At the PBEsol on HSE06 geometries level, the point defect Ta_Al in alpha-Al2O3 (charge -3, spin 1/2, about C1 symmetry, nucleus: Ta with 6 O at 2.10 to 2.24 Å, part of the defect and with the most spin) (remark: transition-metal guests' couplings missed their lab check; this charge is never the stable one; the orbital term is left out, and may be large; the isotropic part lacks core polarization) shows an A_dip(¹⁸¹Ta) (A∥ = A_iso + 2A_dip) of -54.8 MHz.

According to r²SCAN+rVV10, polar orthorhombic (Pca21) HfO2 with Y on 6.25% of the cation sites and V on 6.25% of the cation sites (stress-free, one quasi-random Hf28Y2V2O64 cell, uniform polarization reversal through the tetragonal structure) (remark: the tetragonal structure is distorted) has a VTS per cation of 33.62 Å^3 and a calculated band gap (at the transition state) of 2.38 eV.

At the r²SCAN+rVV10//rev-vdW-DF2 level, the reaction Hf(N(CH3)2)Cp(NH)* → Hf(HN(CH3)2)CpN* on Hf/N-terminated HfN(100) (remark: this method puts whole depositions too far uphill) shows a reaction energy for separately adsorbed reactants and products of 2.22 eV.

At the PBEsol on HSE06 geometries level, the Zr_Al–Ti_Al complex in wurtzite AlN (charge 0, spin 1, about Cs symmetry, nucleus: N with 3 Al at 1.88 to 1.92 Å, 1 Ti at 2.04 Å and 1 Zr at 2.70 Å, 2.04 Å from the atom with the most spin) (remark: the ground state is unsure) shows an a_iso(¹⁴N) of -1.93 MHz, a nitrogen-14 anisotropic hyperfine parameter (A∥ − a)/2 of -0.42 MHz, a ¹⁴N quadrupole coupling constant e²qQ/h of -0.81 MHz and a Voronoi atomic spin population ρ of 0.055 electrons.

According to rev-vdW-DF2, the reaction Cu(hfac)(cod)(g) + 2/3 [AlH(CH3)2]3(g) → CuAl(s) + Al(hfac)(CH3)2(g) + cod(g) + 2 CH4(g) (cod: 1,5-cyclooctadiene, hfac: hexafluoroacetylacetonate) (remark: this method missed its lab check, putting depositions too far uphill) has a ΔEel for the reaction of -2.89 eV, a ΔG at 200 °C with each gas at 1 bar of -4.17 eV, a ΔG at 300 °C with each gas at 1 bar of -4.45 eV and a ΔG at 400 °C with each gas at 1 bar of -4.72 eV.

At the LDA on r²SCAN+rVV10 geometries level, a free-standing (10-10) film of 6 cation layers cut from wurtzite (P63mc) ZnO (2×1 cell, bare, doped with 1 In for Zn and 1 N for O per 34 Å² cell, dopants in the outermost cation layer) (remark: the same calculation in r2SCAN+rVV10 missed its lab check) shows a ΔE_seg(In) relative to the middle of the film, < 0 if favorable of -0.531 eV per In.

According to PBEsol (partly with r²SCAN force constants) + T-matrix, the point defect Ta_Al in AlSb (F-43m) (neutral defect with 2 unpaired electrons) (remark: not checked against measurements; leaves out scattering by the defect's spin or reorientation) has a lowest phonon resonance frequency (sharp or broad resonance) in the scattering phase shifts of 1.3 THz.

At the GGA-PBEsol level, the band of the O-H stretch of OH bonded to Si (one mode per cell) at the reacting site after the step O-H* + RuCpEt(CO)2 → O-Ru(C5H5)(CO)2* + C2H6 on α-cristobalite SiO2(101) surface with 4.9 single silanol groups per nm² (1.6 nm² supercell) (remark: such values missed their lab check in r2SCAN+rVV10; the product may have lower forms) shows a harmonic wavenumber of 3682 cm^-1.

According to ωB97M-V/SMD//B3LYP-D4, the aqueous cleavage of the Si-C bond of SiF3-C6H5 (a cluster model of a low-k film, as made or after a plasma) by HF (3 additional explicit water molecules, 1 M etchant, associative mechanism) (remark: this method missed its lab check) has a Gibbs free energy of activation ΔG‡ at 25 °C for the greatest climb from the reactants or any previously reached minimum of 111.1 kJ mol⁻¹, a log10 of the per-bond transition state theory rate in s⁻¹ at 25 °C in 1 M etchant of -6.7 and a log k2 (Eyring, per bond, k2 in M⁻¹ s⁻¹, 25 °C, infinite dilution) of -6.7.

According to rev-vdW-DF2//r²SCAN+rVV10, the reaction O-H* + BCl3 → O-BCl2* + HCl (first ligand exchange) on hydroxylated m-HfO2(-111) surface with 2.3 nm⁻² terminal and 2.3 nm⁻² bridging OH (1.31 nm² surface cell) (remark: not checked against measurements; includes a rearrangement of the surface; other bonds change too) has a binding energy of the reactant to the surface (negative if bound) of -2.11 eV.

According to r²SCAN+rVV10, layered hexagonal ZnO alloyed with Na and Y (16.7% and 16.7% of the cation sublattice, respectively), flat layers imposed (fully relaxed, single Zn32Na8Y8O48 SQS) (remark: not checked against measurements) has a unit-cell dimension a of 3.545 Å and a cell parameter c of 4.537 Å.

At the RPBE ΔSCF on r²SCAN+rVV10 geometries level, a C atom (bonded to 3 H and N; one of 8 alike) of intact adsorbed Zr(NMe2)4 on clean Cu(111) (θ = 0.67 nm⁻²) (remark: not checked against measurements) shows a core-level C 1s binding-energy shift (relative to C bonded to 3 H and N in gaseous Zr(NMe2)4, a mean over 8 such atoms, after adding the adsorbate-free surface's work function) of -0.65 eV.

At the harmonic transition-state theory on rev-vdW-DF2 level, the reaction Si2H6* → SiH3SiH2* + H* on Si-terminated NbSi2(10-12) precovered with 7.8 CH3 per nm² (1.53 nm² cell) (remark: this method missed its lab check on clean surfaces' barriers; the surface itself rearranges; the layer rearranges into a higher form than its reference, and a lower one may exist; may include a further rebuilding of the surface; any barrier to entering the layer is left out; only an estimate, as no saddle converged) shows a log10 of the reactive sticking coefficient at 300 °C, neglecting site blocking by the layer of -3.7.

At the r²SCAN level, a free-standing [10-10] NW (diameter 0.46 nm) of Al3Ir (P63/mmc) (8 atoms/cell, cell formula Al6Ir2) (remark: partly reconstructed from the ideal cut; magnetic here, unlike the bulk, perhaps spuriously) shows an average change in bond distances from the unrelaxed bulk cut to the optimized geometry of 4.3 % and a greatest width of the nanowire between atomic centres of 3.2 Å.

At the ωB97X-D3(BJ) level, the gas-phase protolysis HfCl4 + CH3SH → Hf(CH3S)Cl3 + HCl shows an activation entropy at 298 K and 1 bar relative to the separated reactants on the singlet surface of -150.2 J/(mol K) and a ΔZPE‡ (singlet, relative to separated reactants) of -3.6 kJ mol⁻¹.

According to r²SCAN, a Ge dangling bond (Ge_3≡Ge•) with added H near the SiO2/Ge(001) interface (z = 1.0 Å into Ge, with z = 0 at interface 2) (remark: one site in one model; a lower structure may be missing; not checked against measurements) has a dissociation energy for release of a free H atom, defect charge q = 0 in both initial and final states of 3.11 eV, an Eb vs. free H atom (EF = EV of Ge, positive if bound) of 2.85 eV, an Eb vs. free H atom (EF at Ge midgap, positive if bound) of 2.72 eV and a binding energy relative to an isolated H atom with the Fermi level at the Ge conduction band minimum (positive = bound) of 2.58 eV.

At the r²SCAN level, the N_C–Al_Si complex in 4H-CSi (4H structure, charge state 0, at the silicon site coordinated by 4 C at 1.88 to 1.89 Å and the carbon site coordinated by 4 Si at 1.88 to 1.90 Å) (remark: such values missed their lab check) shows an initial-state contribution to the Si 2p XPS binding-energy shift from the pristine crystal, averaged over 3 atoms 2.4 Å from the defect centre of 0.60 eV, an initial-state contribution to the C 1s XPS binding-energy shift from the pristine crystal, averaged over 3 atoms 2.5 Å from the defect centre of -0.62 eV, an initial-state contribution to the C 1s XPS binding-energy shift from the pristine crystal, averaged over 4 atoms 3.2 Å from the defect centre of 0.14 eV, an initial-state contribution to the C 1s XPS binding-energy shift from the pristine crystal, averaged over 2 atoms 3.6 Å from the defect centre of 0.16 eV and an initial-state contribution to the C 1s XPS binding-energy shift from the pristine crystal, averaged over 2 atoms 3.8 Å from the defect centre of 0.11 eV.

According to GGA-PBEsol, the band of the skeletal bend at Ru bonded to six C and three Mo (one mode per cell) at the reacting site after the step Ru(dmbd)(CO)3 → Ru(dmbd)(CO)2* + CO* (dmbd = 2,3-dimethylbutadiene) on clean Mo(110) (1.1 nm² supercell) (remark: such values missed their lab check in r2SCAN+rVV10; the product may have lower forms) has a harmonic wavenumber of 463 cm^-1.

According to DD-PBE0, O interstitial in amorphous In-Ga-Zn-O (In:Ga:Zn = 3:1:1) (site where it relaxes to a peroxide ion at charge 0, O bonded to In (2.23, 2.26 Å) and its partner O to In (2.08 Å), Ga (2.14 Å), EF at the conduction band bottom, against ½O2) (remark: a learned potential made the glass; not checked against measurements, and a related check on crystals missed; one site in one model; includes a lasting rearrangement of the glass) has a formation energy in charge state -2 of -1.04 eV.

According to HSE06//r²SCAN+rVV10, an isolated F adatom on a 1T-HfSe2 monolayer (remark: the same calculation in r2SCAN+rVV10 missed its lab check on barriers; the program warned about an electronic state; may depend on the cell and k-mesh) has an adatom migration barrier for hopping in the most favorable direction of 0.878 eV.

According to GGA-PBEsol, diffusion of the pair of substitutional Cl and a vacancy on Al sites along the coincidence interface of Al3Sc(111) with O-terminated α-quartz SiO2(0001) (3:4 heterointerface supercell, azimuthal angle 30°, misfit strain of 1.7% and 1.7% accommodated in SiO2) (remark: the same calculation in r2SCAN missed its lab check; an idealized interface; a lower structure may exist) has a migration barrier along [10-1] of 2.69 eV, a migration barrier along [-12-1] of 2.69 eV, a minimum migration barrier over directions, relative to the bulk value of 1.18 eV and a migration barrier in the easiest direction minus the bulk's, plus the segregation energy of -3.07 eV.

At the HSE06 on r²SCAN geometries level, a Zn atom (with a share of the trapped electrons; neighbours O at 1.94, 2.04 and 2.21 Å; nearest metal Ga at 2.51 Å; 1.56 Å from the defect) at an O vacancy (charge 0; the missing O was bonded to 1 Ga and 3 Zn; nearest metals Zn at 1.6 Å, Ga at 1.7 Å, Zn at 2.3 Å, Zn at 2.5 Å and In at 3.2 Å) in amorphous In-Ga-Zn-O (In:Ga:Zn = 3:2:1) (remark: such values missed their lab check; a learned potential made the glass; the sign means little, as η is near 1) shows a ⁶⁷Zn quadrupole coupling constant (C_Q) of 21.6 MHz and an asymmetry parameter of the nuclear quadrupole interaction of 0.94.

According to r²SCAN+rVV10, the removal of one surface atom as NH3(g) on slab of GaN(0001) passivated with OH on ¾ of its uppermost Ga atoms and H2O on the remaining ¼, at an added HCl coverage of 5.7 per nm² (surface unit cell of 1.05 nm²) (remark: not checked against measurements; a rebuilt layer, which a real surface needn't reach; an upper bound; the polar slab has an unscreened field; the starting surface has a lower form) has a removal energy at the easiest site found, with any ligands taken from the surface of 1.60 eV.

According to DLPNO-CCSD(T)/CBS//B3LYP-D4 plus ωB97M-V/SMD solvation, the aqueous cleavage of the Si-O bond of Si(OH)F2-OH by F⁻ with NH4⁺ (associative mechanism, not the lowest pathway located, 3 additional explicit waters, preformed etchant complex at 1 mol/L) (remark: this method missed its lab check) has a Gibbs free energy of activation ΔG‡ at 25 °C for the greatest climb from the reactants or any previously reached minimum of 64.7 kJ mol⁻¹.

According to rev-vdW-DF2, an ordered monolayer of the carboxylic acid C12H25NO2 (R-COOH → RCOO* + ½ H2, R = 11-aminoundecyl) on bare Rh(111) (4.6 molecules per nm², 2 per cell) (remark: not checked against measurements) has a SAM formation energy per molecule vs the unfunctionalized surface and gas-phase precursor (negative if exothermic) of -1.79 eV, an energy change per unit area on reaction of the gas with the uncoated surface (negative if energy is released) of -8.2 eV/nm² and a work function Φ of the uncoated substrate of 5.46 eV.

At the r²SCAN level, Zn_i near the a-HfO2/a-In3GaZn2O8 interface (7.0 Å into the amorphous In3GaZn2O8 from interface 2, bonded to 4 O at charge +2, Fermi level at the VBM of amorphous In3GaZn2O8, against hcp Zn) (remark: one site in one model; not checked against measurements) shows a defect formation energy in charge state +2 of -3.19 eV.

At the r²SCAN+rVV10 level, tetragonal (P4mm) PbZr0.5Ti0.5O3(001) sandwiched between short-circuited Au(001) electrodes (17 cation planes thick, ending in (Zr,Ti)O2, ordered alloy, fcc Au strained to fit the film, abrupt single-domain model, planes counted from the interface that the polarization points away from) (remark: not checked against measurements) shows a mean net Bader charge on the cations of cation layer 7 of 2.47 e, a mean net Bader charge on the cations of cation layer 8 of 1.40 e, a mean net Bader charge on the cations of cation layer 9 of 2.47 e, a mean net Bader charge on the cations of cation layer 10 of 1.40 e, a mean net Bader charge on the cations of cation layer 11 of 2.47 e and a mean net Bader charge on the cations of cation layer 12 of 1.40 e.

According to r²SCAN, a Ga atom (bonded to 4 O; 3.90 Å from the defect) at interstitial H (charge -1; as a hydroxyl; nearest metals Ga at 2.3 Å, Ga at 2.3 Å, Zn at 2.8 Å, Zn at 3.0 Å and In at 3.0 Å) in amorphous In-Ga-Zn oxide (In:Ga:Zn = 1:2:1) (remark: such values missed their lab check; a learned potential made the glass; metals trap two of the electrons, and in HSE06 such forms are almost never as stable as charge +1; includes a lasting rearrangement of the glass) has a NQCC C_Q for Ga-71 of -17.8 MHz and an asymmetry parameter of the nuclear quadrupole interaction of 0.79.

According to r²SCAN+rVV10, a free-standing (100) film of 8 cation layers cut from tetragonal (P42/nmc) Hf0.5Zr0.5O2 (indexed on a 3.6 × 3.6 × 5.2 Å cell, Hf and Zr in alternate planes, with 1 × (O added as a peroxide) on each face per 37 Å² cell) (remark: not checked against measurements; it may have no barrier to the lower form; only metastable) has a ⟨d_bond⟩ in cation layer 7 from the higher-E_vac face of 2.170 Å and a ⟨d_bond⟩ in cation layer 8 from the higher-E_vac face of 2.098 Å.

According to optB88-vdW//rev-vdW-DF2, OH* → H* + O* bond scission on Si-terminated Mo3Si (110) pre-covered with 11.8 O nm⁻² (1.35 nm² surface supercell) (remark: the same calculation in rev-vdW-DF2 missed its lab check on clean surfaces' barriers; the layer has a lower arrangement that the search missed; the surface itself rearranges; the layer rearranges into a higher form than its reference, and a lower one may exist) has a difference in gas-referenced transition-state energy between the covered and clean surfaces (covered − clean) of -0.18 eV.

According to harmonic transition-state theory on r²SCAN+rVV10//rev-vdW-DF2, the reaction cyclo[CH(SiI3)CHCHCHCH]* → (Cp)* + SiI3* on Co/Si-terminated CoSi2(110) (remark: the same calculation in rev-vdW-DF2 missed its lab check on barriers) has a log₁₀ of the forward rate constant kf (s⁻¹) at 200 °C of 2.9, a log₁₀ of the forward rate constant kf (s⁻¹) at 300 °C of 5.0, a log₁₀ of the forward rate constant kf (s⁻¹) at 400 °C of 6.4, a 300 °C reverse rate constant per site at unit coverages, log10(k/s⁻¹) of -5.6 and a log10 of the reaction probability per incident gas molecule at 300 °C of 0.0.

At the r²SCAN level, a Zn atom (bonded to 3 O; 3.90 Å from the defect) at interstitial H (charge -1; as H on metal; nearest metals Zn at 1.6 Å, Zn at 1.7 Å, Zn at 2.9 Å, Zn at 3.1 Å and Ga at 3.2 Å) in amorphous Ga-Zn oxide (Ga:Zn = 1:2) (remark: such values missed their lab check; a learned potential made the glass; usually not the lowest form at this charge) shows a ⁶⁷Zn quadrupole coupling constant (C_Q) of 55.6 MHz and an asymmetry parameter of the nuclear quadrupole interaction of 0.44.